Sc2AlN3 in I4/mmm, No. 139, [001] axis strained uniaxially by +0.75% by GAM (remark: without LO-TO splitting) → highest Γ-point phonon frequency 675 cm⁻¹
ZrTi2InC in P4/mmm, No. 123 by PET-OMat-S (machine-learned potential) → compression modulus 136 GPa
Mg2HgZn2O5 in R3m, No. 160 by GGA-PBEsol → frequency of the lowest Γ-point optical mode (negative values denote imaginary frequencies) 22.50 cm⁻¹
BaPt2As in I-42d, No. 122, [110] axis strained uniaxially by -2% by PET-OMat-S (machine-learned potential) → E_strain 0.846 meV per atom, stress along the uniaxial loading direction (positive for tension) -0.497 GPa
Si3C in C2/m, No. 12, +1.5% equibiaxial strain in (001) by Tersoff (force field) → E_strain 4.633 meV per atom, mean biaxial stress (tension positive) 3.377 GPa
KIn2Cu3P2 in R-3m by r²SCAN → volume 20.4 Å³ per atom
ScAl4P3Se3 in Pmm2 by MACE-MPA-0 (machine-learned potential) (remark: without LO-TO splitting) → highest Γ-point phonon frequency 405 cm⁻¹
HfSn3SSe7 in P3m1, No. 156 by LDA → average electron effective mass 0.46 mₑ